First-principles data

Compound & Space group & Functional & Result \\
\hline
Fe$_{2}$PdO & Cm & DFT (r2SCAN) & partial DOS of Fe 3d states at E$_{F}$ per eV and Fe atom 0.47; partial DOS of Pd 4d states at E$_{F}$ per eV and Pd atom 0.22; partial DOS of O 2p states at E$_{F}$ per eV and O atom 0.089 \\
Sr2Cu & Pnma & r²SCAN+rVV10 & partial DOS of Sr 4d states at E$_{F}$ per eV and Sr atom 0.58; partial DOS of Cu 3d states at E$_{F}$ per eV and Cu atom 0.038 \\
FePd$_{2}$Se$_{6}$ & C2/m & r²SCAN+rVV10 & partial DOS of Fe 3d states at E$_{F}$ per eV and Fe atom 0.51; partial DOS of Pd 4d states at E$_{F}$ per eV and Pd atom 0.15; partial DOS of Se 4p states at E$_{F}$ per eV and Se atom 0.26 \\
Sr$_{4}$Zn$_{3}$ & R$\bar{3}$m & DFT (r2SCAN) & partial DOS of Sr 4d states at E$_{F}$ per eV and Sr atom 0.68; partial DOS of Zn 3d states at E$_{F}$ per eV and Zn atom 0.004 \\
MnYb2H6 & Fm-3m & DFT (r2SCAN) & partial DOS of Yb 5d states at E$_{F}$ per eV and Yb atom 0.061; partial DOS of Yb 4f states at E$_{F}$ per eV and Yb atom 4.33; partial DOS of Mn 3d states at E$_{F}$ per eV and Mn atom 0.47; partial DOS of H 1s states at E$_{F}$ per eV and H atom 0.003 \\
SrCa$_{2}$Ag & P4/mmm & DFT (r2SCAN) & partial DOS of Sr 4d states at E$_{F}$ per eV and Sr atom 0.31; partial DOS of Ca 3d states at E$_{F}$ per eV and Ca atom 0.43; partial DOS of Ag 4d states at E$_{F}$ per eV and Ag atom 0.021 \\
Ba$_{7}$LaRh$_{3}$ & R3m & r²SCAN+rVV10 & partial DOS of Ba 5d states at E$_{F}$ per eV and Ba atom 0.52; partial DOS of La 5d states at E$_{F}$ per eV and La atom 0.52; partial DOS of La 4f states at E$_{F}$ per eV and La atom 0.017; partial DOS of Rh 4d states at E$_{F}$ per eV and Rh atom 0.087 \\
CrCo2Pt9 & P4/mmm & DFT (r2SCAN) & partial DOS of Cr 3d states at E$_{F}$ per eV and Cr atom 1.72; partial DOS of Co 3d states at E$_{F}$ per eV and Co atom 0.68; partial DOS of Pt 5d states at E$_{F}$ per eV and Pt atom 0.96 \\
Ba2TaO4 & C2/m & r²SCAN+rVV10 & partial DOS of Ba 5d states at E$_{F}$ per eV and Ba atom 0.13; partial DOS of Ta 5d states at E$_{F}$ per eV and Ta atom 0.27; partial DOS of O 2p states at E$_{F}$ per eV and O atom 0.016 \\
VCr$_{2}$Ga & P4$_{2}$/mmc & DFT (r2SCAN) & partial DOS of V 3d states at E$_{F}$ per eV and V atom 0.62; partial DOS of Cr 3d states at E$_{F}$ per eV and Cr atom 0.36; partial DOS of Ga 4s states at E$_{F}$ per eV and Ga atom 0.023; partial DOS of Ga 4p states at E$_{F}$ per eV and Ga atom 0.19 \\
Zr$_{2}$MnIn & Pmma & DFT (r2SCAN) & partial DOS of Zr 4d states at E$_{F}$ per eV and Zr atom 0.44; partial DOS of Mn 3d states at E$_{F}$ per eV and Mn atom 0.25; partial DOS of In 5s states at E$_{F}$ per eV and In atom 0.012; partial DOS of In 5p states at E$_{F}$ per eV and In atom 0.16 \\
CrFeRuGa & Imm2 & DFT (r2SCAN) & partial DOS of Cr 3d states at E$_{F}$ per eV and Cr atom 0.85; partial DOS of Fe 3d states at E$_{F}$ per eV and Fe atom 0.89; partial DOS of Ru 4d states at E$_{F}$ per eV and Ru atom 0.55; partial DOS of Ga 4s states at E$_{F}$ per eV and Ga atom 0.062; partial DOS of Ga 4p states at E$_{F}$ per eV and Ga atom 0.22 \\
Ba$_{4}$Te$_{3}$ & R$\bar{3}$m & r²SCAN+rVV10 & partial DOS of Ba 5d states at E$_{F}$ per eV and Ba atom 0.38; partial DOS of Te 5s states at E$_{F}$ per eV and Te atom 0.001; partial DOS of Te 5p states at E$_{F}$ per eV and Te atom 0.021 \\
BaCa$_{2}$LaNi & P4/mmm & DFT (r2SCAN) & partial DOS of Ba 5d states at E$_{F}$ per eV and Ba atom 1.13; partial DOS of Ca 3d states at E$_{F}$ per eV and Ca atom 0.36; partial DOS of La 5d states at E$_{F}$ per eV and La atom 0.85; partial DOS of La 4f states at E$_{F}$ per eV and La atom 0.090; partial DOS of Ni 3d states at E$_{F}$ per eV and Ni atom 0.18 \\
ordered FeGa$_{0.5}$Al$_{0.5}$ & P4/mmm & DFT (r2SCAN) & partial DOS of Fe 3d states at E$_{F}$ per eV and Fe atom 0.31; partial DOS of Ga 4s states at E$_{F}$ per eV and Ga atom 0.006; partial DOS of Ga 4p states at E$_{F}$ per eV and Ga atom 0.067; partial DOS of Al 3p states at E$_{F}$ per eV and Al atom 0.055 \\
Li2CrTiSe4 & P2/m & DFT (r2SCAN) & partial DOS of Cr 3d states at E$_{F}$ per eV and Cr atom 0.22; partial DOS of Ti 3d states at E$_{F}$ per eV and Ti atom 1.55; partial DOS of Se 4p states at E$_{F}$ per eV and Se atom 0.091 \\
V$_{4}$MnIr$_{5}$ & P4/mmm & DFT (r2SCAN) & partial DOS of V 3d states at E$_{F}$ per eV and V atom 1.10; partial DOS of Mn 3d states at E$_{F}$ per eV and Mn atom 0.31; partial DOS of Ir 5d states at E$_{F}$ per eV and Ir atom 0.40 \\
CoSn & P6/mmm & DFT (r2SCAN) & partial DOS of Co 3d states at E$_{F}$ per eV and Co atom 0.70; partial DOS of Sn 5s states at E$_{F}$ per eV and Sn atom 0.033; partial DOS of Sn 5p states at E$_{F}$ per eV and Sn atom 0.24 \\
SrCa2YRh & P4/mmm & DFT (r2SCAN) & partial DOS of Sr 4d states at E$_{F}$ per eV and Sr atom 0.53; partial DOS of Ca 3d states at E$_{F}$ per eV and Ca atom 0.28; partial DOS of Y 4d states at E$_{F}$ per eV and Y atom 0.74; partial DOS of Rh 4d states at E$_{F}$ per eV and Rh atom 0.13 \\
CePt & Cmcm & DFT (r2SCAN) & partial DOS of Ce 5d states at E$_{F}$ per eV and Ce atom 0.86; partial DOS of Ce 4f states at E$_{F}$ per eV and Ce atom 2.37; partial DOS of Pt 5d states at E$_{F}$ per eV and Pt atom 0.12 \\
LaYCo8B2 & P6/mmm & DFT (r2SCAN) & partial DOS of La 5d states at E$_{F}$ per eV and La atom 0.29; partial DOS of La 4f states at E$_{F}$ per eV and La atom 0.058; partial DOS of Y 4d states at E$_{F}$ per eV and Y atom 0.17; partial DOS of Co 3d states at E$_{F}$ per eV and Co atom 0.57; partial DOS of B 2p states at E$_{F}$ per eV and B atom 0.18 \\
Y$_{3}$C$_{2}$ & P$\bar{3}$m1 & r²SCAN+rVV10 & partial DOS of Y 4d states at E$_{F}$ per eV and Y atom 0.11; partial DOS of C 2p states at E$_{F}$ per eV and C atom 0.084 \\
LaI (lanthanum monoiodide) & P6$_{3}$/mmc & r²SCAN+rVV10 & partial DOS of La 5d states at E$_{F}$ per eV and La atom 0.27; partial DOS of La 4f states at E$_{F}$ per eV and La atom 0.049; partial DOS of I 5p states at E$_{F}$ per eV and I atom 0.007 \\
V$_{3}$Co$_{2}$Pt$_{2}$ & Cmmm & DFT (r2SCAN) & partial DOS of V 3d states at E$_{F}$ per eV and V atom 0.96; partial DOS of Co 3d states at E$_{F}$ per eV and Co atom 0.72; partial DOS of Pt 5d states at E$_{F}$ per eV and Pt atom 0.24 \\